Within r²SCAN, orthorhombic CsRbCaClI3 (space group #44) is found to have a mean distance from Rb to its 9 nearest neighbours of 3.995 Å.